## bare Mo(110) slab, F atom (bonded to Ta, and to 2 Mo of the surface) of intact adsorbed TaF5, coverage 0.89 per nm²
PBEsol ΔSCF on r²SCAN+rVV10 geometries results
remark: not checked against measurements; partly dissociated, with a bond stretched by over 18%
core-level F 1s binding-energy shift (relative to F bonded to Ta in gaseous TaF5, a mean over 5 such atoms, after adding the adsorbate-free surface's work function): -3.82 eV

## bulk solid GaF₃ (R-3c), etch reaction GaF3(s) + iPrOH(g) → GaF2(OiPr)(g) + HF(g)
rev-vdW-DF2//r²SCAN+rVV10 results
remark: only r2SCAN+rVV10 has a lab check's verdict
overall reaction energy per atom removed: 2.32 eV